## beta-Si3N4 [P63/m], As on Si's site, net spin 0 μB at charge +1 and 1 μB at charge 0
HISS results
remark: one charge is never the lowest (negative U); such values missed their lab check
Franck–Condon shift d_FC in charge state +1, from the geometry of charge state 0: 1.77 eV
HR factor, q = +1, starting at the q = 0 geometry: 29
effective phonon frequency ħΩ for charge state +1 in the +1/0 configuration coordinate diagram: 58 meV
Franck–Condon shift d_FC in charge state 0, from the geometry of charge state +1: 1.57 eV
HR factor, q = 0, starting at the q = +1 geometry: 27
effective phonon frequency ħΩ for charge state 0 in the +1/0 configuration coordinate diagram: 54 meV

## wurtzite GaN [P63mc], interstitial Ru, net spin 1 μB at charge +1 and 0 μB at charge 0, in a metastable form at charge +1
DD-r2SCAN results
remark: one charge is never the lowest (negative U); the spin is unsure; such values missed their lab check
Franck–Condon shift d_FC in charge state +1, from the geometry of charge state 0: 0.52 eV
HR factor, q = +1, starting at the q = 0 geometry: 10
effective phonon frequency ħΩ for charge state +1 in the +1/0 configuration coordinate diagram: 43 meV
Franck–Condon shift d_FC in charge state 0, from the geometry of charge state +1: 0.53 eV
HR factor, q = 0, starting at the q = +1 geometry: 10
effective phonon frequency ħΩ for charge state 0 in the +1/0 configuration coordinate diagram: 45 meV

## monoclinic HfO2 [No. 14], H interstitial defect neighboring a F interstitial defect, total spin moment of 1 μB in the +1 charge state and 0 μB in the 0 charge state
DD-r2SCAN results
remark: from an extrapolated curve; such values missed their lab check
Franck–Condon shift d_FC in charge state +1, from the geometry of charge state 0: 1.52 eV
HR factor, q = +1, starting at the q = 0 geometry: 47

## diamond cubic Si [No. 227], Au interstitial defect, total spin moment of 0 μB in the +1 charge state and 1 μB in the 0 charge state
DFT-r2SCAN results
remark: one charge is never the lowest (negative U); from an extrapolated curve; such values missed their lab check
Franck–Condon shift d_FC in charge state 0, from the geometry of charge state +1: 0.12 eV

## alpha-quartz SiO2 [No. 154], Li interstitial defect, total spin moment of 0 μB in the +1 charge state and 1 μB in the 0 charge state
DD-r2SCAN results
remark: one charge is never the lowest (negative U); from an extrapolated curve; such values missed their lab check
Franck–Condon shift d_FC in charge state 0, from the geometry of charge state +1: 3.14 eV
HR factor, q = 0, starting at the q = +1 geometry: 77

## monoclinic ZrO2, Zr-site Ru, total spin moment of 1 μB in the -1 charge state and 0 μB in the -2 charge state
DFT-r2SCAN results
remark: such values missed their lab check
Franck–Condon shift d_FC in charge state -1, from the geometry of charge state -2: 0.89 eV
HR factor, q = -1, starting at the q = -2 geometry: 21
effective phonon frequency ħΩ for charge state -1 in the -1/-2 configuration coordinate diagram: 34 meV
Franck–Condon shift d_FC in charge state -2, from the geometry of charge state -1: 0.77 eV
HR factor, q = -2, starting at the q = -1 geometry: 20
effective phonon frequency ħΩ for charge state -2 in the -1/-2 configuration coordinate diagram: 30 meV

## 4H-SiC, H interstitial defect neighboring Si-site P, Si(h) site, total magnetization 1 μ_B (q = +1) and 0 μ_B (q = 0), metastable structure at q = 0
DD-r2SCAN results
remark: one charge is never the lowest (negative U); such values missed their lab check
Franck–Condon shift d_FC in charge state +1, from the geometry of charge state 0: 0.58 eV
HR factor, q = +1, starting at the q = 0 geometry: 11
effective phonon frequency ħΩ for charge state +1 in the +1/0 configuration coordinate diagram: 48 meV
Franck–Condon shift d_FC in charge state 0, from the geometry of charge state +1: 0.55 eV
HR factor, q = 0, starting at the q = +1 geometry: 8.4
effective phonon frequency ħΩ for charge state 0 in the +1/0 configuration coordinate diagram: 60 meV